Computed values

When NiCu (P-6m2) is calculated with PBE (remark: doubtful: it includes the strain energy of another functional's geometry), the ΔHf is 0.05 eV per atom. We ran RPBE on BaGa2Li2 (I4/mmm, No. 139) and found that its ΔHf is -0.28 eV per atom. We ran PBE on NbO5Ta (P1, No. 1) (remark: doubtful: it includes the strain energy of another functional's geometry) and found that its ΔHf is -2.71 eV per atom. We ran WC on BaCuO4Sn (I4mm, No. 107) (remark: doubtful: it includes the strain energy of another functional's geometry) and found that its ΔHf is -1.44 eV per atom. We ran PBE on ordered Sc0.25Al0.75N (P3m1, No. 156) and found that its ΔHf is -1.58 eV per atom. When Pb4S3Te (Cm) is calculated with revPBE, the ΔHf is -0.41 eV per atom. We ran PBEsol on PbCdTe2O6 (Pm) and found that its ΔHf is -1.08 eV per atom. We ran PBE on CV3Zr3 (Fd-3m, No. 227) and found that its ΔHf is -0.21 eV per atom.